Computed values

Crystal & Space group & Case & Functional & Remark & Result \\
\hline
Eu2O2Se & P-3m1, no. 164 & -3% uniaxial strain along [11-20], other dimensions held & DFT (r2SCAN) & - & magnetic moment per atom 2.4 μB/atom \\
VPd2Al & Fm-3m, no. 225 & - & AM05 & not the ground state & computed VBM–CBM gap 0.0 eV \\